Computed values

Compound; Symmetry; Functional; Shear modulus of elasticity [GPa]; Young's modulus E [GPa]
Rb2TiTe3O12; R-3m, #166; r2SCAN meta-GGA; 90; 219